First-principles data

* trigonal Hf5S2Se8 [#164], P-3m1 order with 20% unlike pairs: DFT (PBE) calculated smallest direct gap 1.272 eV
* Ru4PbSi3 [R3]: MACE-MPA-0 (machine-learned potential) C44 78.64 GPa, Voigt-Reuss-Hill Poisson ratio ν_VRH 0.293, longitudinal wave velocity of the polycrystalline aggregate 5.085 km/s, transverse elastic wave velocity in the polycrystal 2.752 km/s, Debye temperature from elastic constants 370.8 K
* tetragonal potassium tantalum bismuth oxide K2TaBiO6 [#123]: MACE-MPA-0 (machine-learned potential) compression modulus 111 GPa
* rhombohedral tin bismuth tantalum oxide Sn2BiTaO6 [#148]: r2SCAN+rVV10 effective mass of electrons 0.98 m_e